Formula	Space group	Theory	Result
tetragonal Er2CuCd	P4/mmm	phonons alone in r2SCAN, at 300 K	mean free path of electrons at 300 K in r2SCAN, with any correction for spin-orbit coupling 5.0 nm; phonon-limited resistivity at 300 K in r2SCAN, with any correction for spin-orbit coupling 31.44 μΩ cm
Hf3Tc2In	P4/mmm	r²SCAN	shear modulus 75 GPa; Young's modulus 192 GPa